First-principles data

Compound & Case & Method & Remark & Result \\
\hline
the gas-phase reaction Mg(Me-amd)2 + H2O → Mg(OH)(Me-amd) + HMe-amd & Me-amd: N,N'-dimethylacetamidinato & CCSD(T)//PBE0-D3(BJ) & not checked against measurements; the saddle lies below the separated products; the reactants first form a complex; the barrier from the reactants' complex may be much higher & activation enthalpy at 298 K (one step, from separated reactants) -42.7 kJ/mol \\
gas-phase addition pathway from MoOCl₃ + H₂ to MoH(OH)Cl₃ & - & PBE0-D3(BJ)//ωB97X-D3(BJ) & not checked against measurements & activation enthalpy at 298 K (from separated reactants, doublet path) 146.8 kJ/mol \\
gas-phase addition pathway from WOCl₄ + N₂H₄ to W(NH₂NH)(OH)Cl₄ & - & PW6B95-D3(BJ)//ωB97X-D3(BJ) & not checked against measurements & activation enthalpy at 298 K (from separated reactants, singlet path) 36.0 kJ/mol \\
gas-phase reaction SiMe3(NEt2) + HF → SiMe3F + HNEt2 & - & r²SCAN-D4//PBE0-D3(BJ) & not checked against measurements; the barrier from the reactants' complex may be much higher & activation enthalpy at 298 K (one step, from separated reactants) 4.4 kJ/mol \\
gas-phase oxygen atom transfer (OAT) reaction of PtCl₂(CO) with N₂O forming PtOCl₂(CO) and N₂ & - & CCSD(T)//ωB97X-D3(BJ) & the same calculation in ωB97M-V missed its lab check on activation energies; strong spin-orbit coupling is left out; its basis overbinds saddles with such heavy atoms, so the barrier is probably too low & activation enthalpy at 298 K (from separated reactants, singlet path) 86.7 kJ/mol \\
the gas-phase reaction InMe2(StBu) → InMe2(SH) + Me2C=CH2 & - & r²SCAN-D4//PBE0-D3(BJ) & not checked against measurements & activation enthalpy at 298 K (one step) 205.2 kJ/mol \\
gas-phase reaction Al(N(CH3)2)(C2H5)2 → AlH(C2H5)2 + CH3NCH2 & - & CCSD(T)//PBE0-D3(BJ) & the same calculation in ωB97M-V missed its lab check on main-group barriers; the saddle lies below the separated products & activation enthalpy at 298 K (one step) 160.7 kJ/mol \\
the gas-phase protolysis Al(CH3)3 + CH3CH(CH3)OH → Al(CH3CH(CH3)O)(CH3)2 + CH4 & - & r²SCAN-D4//ωB97X-D3(BJ) & the same calculation in ωB97M-V missed its lab check on activation energies & activation enthalpy at 298 K (from separated reactants, singlet path) -42.5 kJ/mol \\
the gas-phase reaction TaCl5 + H2 → TaHCl4 + HCl & - & PBE0-D3(BJ) & not checked against measurements; the saddle lies below the separated products & activation enthalpy at 298 K (one step, from separated reactants) 105.1 kJ/mol; activation entropy at 298 K and 1 bar (one step, from separated reactants) -110 J/(mol K) \\
gas-phase reaction GaMe2(OiPr) + HF → GaMeF(OiPr) + CH4 & - & PBE0-D3(BJ) & not checked against measurements; the barrier from the reactants' complex may be much higher & activation enthalpy at 298 K (one step, from separated reactants) 25.3 kJ/mol; activation entropy at 298 K and 1 bar (one step, from separated reactants) -149 J/(mol K) \\
gas-phase reaction HfCp2Cl2 + Si(OH)2(OSiH3)2 → Hf(OSi(OH)(OSiH3)2)Cp2Cl + HCl & second reactant: a molecular model of a geminal silanol; surface modeled: silica & PW6B95-D3(BJ)//ωB97X-D3(BJ) & not checked against measurements; the saddle lies below the separated products & activation enthalpy at 298 K (from separated reactants, singlet path) -16.7 kJ/mol \\
gas-phase reaction CH3C(CH2)NC(CH3)NCCH2 → CH3C(CH2)NCCH2 + CH2CNH & - & RPBE//PBE0-D3(BJ) & the same calculation in ωB97M-V missed its lab check on main-group barriers & activation enthalpy at 298 K (one step) 196.3 kJ/mol \\
gas-phase reaction Mo(OiPr)6 + H2O → Mo(OH)(OiPr)5 + iPrOH & - & PBE0-D3(BJ) & not checked against measurements; the barrier from the reactants' complex may be much higher & activation enthalpy at 298 K (one step, from separated reactants) 70.4 kJ/mol; activation entropy at 298 K and 1 bar (one step, from separated reactants) -190 J/(mol K) \\
gas-phase reaction cyclo[CH2CH2CH2CH2CH2CH2CH2CH2] → cyclo[CH2CH2CH2CH2CH2CH2CHCH] + H2 & - & ωB97M(2)//PBE0-D3(BJ) & the same calculation in ωB97M-V missed its lab check on main-group barriers & activation enthalpy at 298 K (one step) 486.1 kJ/mol \\
gas-phase reaction IrCp(chd) + NH3 → Ir(NH2)(chd) + CpH & chd: 1,3-cyclohexadiene & PBE0-D3(BJ) & not checked against measurements; the saddle lies below the separated products; the barrier from the reactants' complex may be much higher & activation enthalpy at 298 K (one step, from separated reactants) 148.4 kJ/mol; activation entropy at 298 K and 1 bar (one step, from separated reactants) -151 J/(mol K) \\
gas-phase reaction Hf(N(CH3)2)3Cp → HfH(N(CH3)2)2Cp + CH3NCH2 & - & r²SCAN+rVV10//PBE0-D3(BJ) & the same calculation in ωB97M-V missed its lab check on main-group barriers & activation enthalpy at 298 K (one step) 188.6 kJ/mol \\
gas-phase reaction HfCl3(NiPr2) → HfHCl3 + iPrN=CMe2 & - & ωB97M-V//PBE0-D3(BJ) & not checked against measurements; the saddle lies below the separated products & activation enthalpy at 298 K (one step) 163.5 kJ/mol; Gibbs energy of activation at 298 K and 1 bar (one step) 165 kJ/mol; Gibbs energy of activation at 500 K and 1 bar (one step) 164 kJ/mol; Gibbs energy of activation at 700 K and 1 bar (one step) 164 kJ/mol \\
gas-phase reaction GaH2(hmds) → GaH + SiMe3(NHSiMe3) & hmds: bis(trimethylsilyl)amido & ωB97M(2)//PBE0-D3(BJ) & not checked against measurements & activation enthalpy at 298 K (one step) 246.5 kJ/mol \\
gas-phase reaction Si(NHtBu)4 → Si(NH2)(NHtBu)3 + Me2C=CH2 & - & PBE0-D3(BJ) & not checked against measurements & activation enthalpy at 298 K (one step) 270.6 kJ/mol; activation entropy at 298 K and 1 bar (one step) -3 J/(mol K) \\
homogeneous gas-phase silylation step Al(CH₃)₂Cl + SiH₄ → Al(SiH₃)(CH₃)Cl + CH₄ & - & PBE0-D3(BJ)//ωB97X-D3(BJ) & not checked against measurements & activation enthalpy at 298 K (from separated reactants, singlet path) 117.4 kJ/mol \\
gas-phase reaction Mo(N(CH3)2)4 + cyclo[CH2SiH2CH2SiH2] → Mo(CH2SiH2CH2SiH2N(CH3)2)(N(CH3)2)3 & second reactant: a molecular model of a carbosilane ring of two Si; surface modeled: a low-k organosilicate & PBE0-D3(BJ)//ωB97X-D3(BJ) & not checked against measurements; another of the model's groups binds in the highest saddle, which may lie too low & activation enthalpy at 298 K (from separated reactants, singlet path) 54.6 kJ/mol \\
gas-phase reaction SiH3(nBu) → SiH2 + butane & - & CCSD(T)//PBE0-D3(BJ) & the same calculation in ωB97M-V missed its lab check & activation enthalpy at 298 K (one step) 288.4 kJ/mol \\
gas-phase reaction SbH2(OSiMe3) → SbH + SiMe3(OH) & - & PBE0-D3(BJ) & not checked against measurements; the products need a change of spin & activation enthalpy at 298 K (one step) 196.1 kJ/mol; activation entropy at 298 K and 1 bar (one step) -2 J/(mol K) \\
gas-phase reaction BiH2(iPr) → BiH3 + propene & - & r²SCAN-D4//ωB97M-V & not checked against measurements & activation enthalpy at 298 K (one step) 188.8 kJ/mol \\
gas-phase reaction SiH3N(C(CH3)(NCH3))(CH3) → HMe-amd + SiH2 & HMe-amd: N,N'-dimethylacetamidine & rev-vdW-DF2//PBE0-D3(BJ) & the same calculation in ωB97M-V missed its lab check on main-group barriers; the saddle lies below the separated products & activation enthalpy at 298 K (one step) 114.7 kJ/mol \\
gas-phase reaction Ta(OMe)5 + H2O → Ta(OH)(OMe)4 + MeOH & - & ωB97M-V//PBE0-D3(BJ) & not checked against measurements; the saddle lies below the separated products; the reactants first form a complex; the barrier from the reactants' complex may be much higher & activation enthalpy at 298 K (one step, from separated reactants) -20.8 kJ/mol; Gibbs energy of activation at 298 K and 1 bar (one step, from separated reactants) 29 kJ/mol; Gibbs energy of activation at 500 K and 1 bar (one step, from separated reactants) 63 kJ/mol; Gibbs energy of activation at 700 K and 1 bar (one step, from separated reactants) 97 kJ/mol \\
gas-phase reaction Hf(NMe2)3(NEt2) → Hf(NHEt)(NMe2)3 + C2H4 & - & ωB97M(2)//PBE0-D3(BJ) & not checked against measurements & activation enthalpy at 298 K (one step) 275.2 kJ/mol \\
gas-phase reaction Rh(EtCp)(chd) + NH3 → Rh(NH2)(chd) + EtCpH & chd: 1,3-cyclohexadiene & ωB97M-V//PBE0-D3(BJ) & not checked against measurements; the saddle lies below the separated products; the barrier from the reactants' complex may be much higher & activation enthalpy at 298 K (one step, from separated reactants) 170.6 kJ/mol; Gibbs energy of activation at 298 K and 1 bar (one step, from separated reactants) 216 kJ/mol; Gibbs energy of activation at 500 K and 1 bar (one step, from separated reactants) 248 kJ/mol; Gibbs energy of activation at 700 K and 1 bar (one step, from separated reactants) 279 kJ/mol \\
gas-phase oxidative addition Ir(EtCp)(CO) + H2 → IrH2(EtCp)(CO) & - & ωB97M-V//ωB97X-D3(BJ) & this method missed its lab check on activation energies; strong spin-orbit coupling is left out & activation enthalpy at 298 K (from separated reactants, triplet path) 48.4 kJ/mol \\
the gas-phase reaction Ta(NEt)Et3 → Ta(NEt)HEt2 + C2H4 & - & ωB97M(2)//ωB97M-V & not checked against measurements; the saddle lies below the separated products & activation enthalpy at 298 K (one step) 110.2 kJ/mol \\
gas-phase reaction ZrCl3(OtBu) → ZrCl3(OH) + Me2C=CH2 & - & r²SCAN-D4//PBE0-D3(BJ) & not checked against measurements & activation enthalpy at 298 K (one step) 178.5 kJ/mol \\
the gas-phase reaction CH3CH2SH + Si(OH)(OSiH3)3 → H2O + Si(OSiH3)3(SCH2CH3) & second reactant: a molecular model of a lone silanol; surface modeled: silica & r²SCAN-D4//ωB97X-D3(BJ) & not checked against measurements & activation enthalpy at 298 K (from separated reactants, singlet path) 123.9 kJ/mol \\